Crystal; Space group; Theory; Result
cubic LiCa4B3N6; Im-3m; r²SCAN shifted to the HSE06 gap; "photon energy hν at the 10 per micron onset of direct absorption 4.76 eV; direct absorption coefficient at 589 nm 0.00 per μm; limiting efficiency of a 0.5-micrometre-thick solar cell based on the direct absorption spectrum 0.0 %"
CaBi2S4; R-3m; r²SCAN+rVV10; "electron DOS effective mass 0.75 m₀; conduction-band effective DOS at 300 K 1.6e+19 per cm³; energy distance from the lowest conduction band to the next 0.25 eV; hole effective mass mh* 1.2 m₀; hole density-of-states effective mass 1.1 m₀; 300 K effective density of valence-band states NV 2.8e+19 per cm³"
monoclinic YScZr2As4; P2/m; r2SCAN; "Drude plasma frequency 4.55 eV; root mean square (RMS) electron velocity on the Fermi surface 6.17 ×10⁵ m/s; ρλ 15.6 ×10⁻¹⁶ Ω m²; min. plasma freq. 4.23 eV; max. plasma freq. 4.77 eV; ρλ product along the best axis 14.4 ×10⁻¹⁶ Ω m²"
orthorhombic V2MnRh3; Cmmm; r2SCAN; "elastic constant C44 126 GPa; elastic constant C55 132 GPa; elastic constant C66 153 GPa"
orthorhombic VW14Mo; Cmmm; r2SCAN; "Drude plasma frequency 6.79 eV; root mean square (RMS) electron velocity on the Fermi surface 8.79 ×10⁵ m/s; ρλ 10.0 ×10⁻¹⁶ Ω m²; min. plasma freq. 6.75 eV; max. plasma freq. 6.87 eV; ρλ product along the best axis 9.81 ×10⁻¹⁶ Ω m²"
CsMo3Te3; P63/m; r²SCAN+rVV10; "N_4d(EF) of Mo in states/(eV·Mo atom) 0.23; N_5s(EF) of Te in states/(eV·Te atom) 0.001; N_5p(EF) of Te in states/(eV·Te atom) 0.043"
tetragonal Ir4PtIn5; P4/mmm; r2SCAN; "elastic constant C11 290 GPa; elastic constant C12 119 GPa; elastic constant C13 164 GPa; elastic constant C33 242 GPa; elastic constant C44 73.4 GPa; elastic constant C66 70.6 GPa"
C14H12Co3N2O12; P-1; r²SCAN+rVV10; "spacing between the uppermost valence band and the next one of like spin 0.00 eV; energy spacing ΔE between the α- and β-spin valence-band tops 0.07 eV"